monoclinic BaSrMgSi2O7 (space group P21)
functional: r2SCAN+U ΔSCF
Ce³⁺ Stokes shift: 0.14 eV

BaGa2Se4 (space group Cccm)
functional: r2SCAN+U ΔSCF
Ce³⁺ Stokes shift: 0.10 eV

monoclinic K2Sr3Br8 (space group C2)
functional: r2SCAN+U ΔSCF
Ce³⁺ Stokes shift: 0.13 eV

Ba2MgO3 (space group C2/c)
functional: r2SCAN+U ΔSCF
Ce³⁺ Stokes shift: 0.69 eV

triclinic Gd3NCl6 (space group P-1)
functional: PBEsol ΔSCF
Ce³⁺ Stokes shift: 0.36 eV

monoclinic Ba2Ca(BO3)2 (space group C2/m)
functional: r2SCAN+U ΔSCF
Ce³⁺ Stokes shift: 0.51 eV

monoclinic Y2Si4CN6 (space group P21/c), site: Y1
functional: r2SCAN+U ΔSCF
Ce³⁺ Stokes shift: 0.48 eV

orthorhombic LaLuO3
functional: PBEsol ΔSCF
Ce³⁺ Stokes shift: 0.41 eV